Simulation summary

- Mo on the Co site at the Σ11 (113)[1$\bar{1}$0] symmetric tilt grain boundary in fluorite CoSi$_{2}$, optimal segregation site, A = 0.94 nm² per solute atom: r²SCAN shortest Mo-Si distance from the solute 2.48 Å, shortest Mo-Co distance from the solute 2.80 Å, Hirshfeld magnetic moment of the Mo solute 0.00 μB, Voronoi volume of the Mo solute 13.9 Å³
- Mo on the Ni site at the (110) twin boundary in MnP-type NiSi, optimal segregation site, A = 0.68 nm² per solute atom: r²SCAN shortest Mo-Si distance from the solute 2.38 Å, shortest Mo-Ni distance from the solute 2.62 Å, Bader charge of the Mo solute 0.22 e, Voronoi volume of the Mo solute 12.6 Å³